First-principles data

When the (110) surface of tetragonal MoSi2 (film thickness 6.8 Å) is calculated with GGA-PBE, the DOS(EF) is 0.543 states/eV per atom. When N3Ti2Zr [Immm] is calculated with rev-vdW-DF2, the DOS(EF) is 0.426 states/eV per atom. When B2 MgSc [Pm-3m] is calculated with WC, the DOS(EF) is 1.338 states/eV per atom and the Fermi-surface average of vF is 3.094 10⁵ m/s. When the (001) surface of gamma-CuTi (film thickness 11.7 Å) is calculated with GGA-PBEsol, the DOS(EF) is 1.256 states/eV per atom.